Simulation summary

1. ordered Mg$_{0.2}$Zn$_{0.8}$S$_{0.8}$Se$_{0.2}$ (R3m), uniaxial strain ε = +3% along [0001]: PBEsol harmonic mean of the directional hole effective masses 0.504 m_0, strain energy per atom 6.293 meV/atom, uniaxial stress σ (positive in tension) 3.334 GPa
2. ordered W$_{0.25}$Mo$_{0.75}$O$_3$ (Pm), uniaxial strain ε = -1.5% along [100]: vdW-DF-cx harmonic mean of the directional hole effective masses 1.696 m_0
3. KLaZr2O6 (Amm2): LDA harmonic mean of the directional hole effective masses 1.374 m_0
4. Hf$_3$SSe$_5$ (R3), -0.5% equibiaxial strain in (0001): rev-vdW-DF2 harmonic mean of the directional hole effective masses 0.256 m_0, strain energy per atom 0.601 meV/atom, mean in-plane stress (negative in compression) -0.722 GPa
5. MgCdIn4O8 (F-43m), -3% uniaxial strain along [110], other dimensions held: PBEsol (remark: doubtful) harmonic mean of the directional hole effective masses 3.687 m_0, strain energy per atom 8.971 meV/atom
6. ordered WSe$_{0.25}$S$_{1.75}$ (Cm): PBE+D3(BJ) harmonic mean of the directional hole effective masses 0.657 m_0
7. Se$_5$Te (C2), +3% equibiaxial strain in (010): r²SCAN+D3(BJ) harmonic mean of the directional hole effective masses 0.280 m_0
8. orthorhombic zinc silicon nitride (Pna2$_1$), uniaxial strain ε = +0.5% along [100]: PBE harmonic mean of the directional hole effective masses 1.175 m_0, strain energy per atom 0.178 meV/atom, uniaxial stress σ (positive in tension) 1.508 GPa